With r2SCAN meta-GGA, we obtain for rhombohedral YCu2Al [R-3m] an in-plane ρ0 × λ (⊥ c) of 11.45 10⁻¹⁶ Ω m² and a ρλ product along [001] of 23.44 10⁻¹⁶ Ω m². Calculations on orthorhombic Ca2SbF [Pmmn] with r2SCAN meta-GGA yield a theoretical density of 3.618 g/cm^3, a nearest-neighbor distance averaged over all atoms of 2.761 Å, an a-axis length of 4.230 Å, a lattice constant b of 4.491 Å, a cell length c of 10.68 Å and an average Sb-site bond length (7 nearest neighbors) of 3.175 Å.